Simulation summary

With r2SCAN+rVV10, we obtain for the band of the bend of OH bonded to Si (the lower in wavenumber of 2 such; one mode per cell) at the reacting site before the step O-H* + Si(nPr)(OMe)3 → O-Si(nPr)(OMe)2* + MeOH on (101) surface of α-cristobalite SiO<sub>2</sub> with 4.9 Q³ silanols/nm² (cell covering 1.6 square nanometres) (remark: not checked against measurements) an infrared intensity I<sub>⊥</sub> (per cell, field perpendicular to the surface plane) of 11 km/mol.
Calculations on the band of the Si-O stretch of O bonded to Mo and Si (mixed with the Mo-O stretch of O bonded to Mo and Si; one mode per cell) at the reacting site after the step MoO2Cl2 → MoO2Cl* + Cl* on bare Si(100), with buckled dimers (p(2×2)) (1.2 nm² cell) with rev-vdW-DF2 (remark: not checked against measurements; the product may have lower forms) yield an infrared intensity I<sub>⊥</sub> (per cell, field perpendicular to the surface plane) of 17 km/mol.